* CuAlS<sub>2</sub> (110)/Y<sub>2</sub>O<sub>3</sub> (110) heterojunction: r2SCAN+rVV10 with HSE06 band edges valence band offset of the film with respect to the substrate 2.89 eV, conduction band offset of the film with respect to the substrate 0.34 eV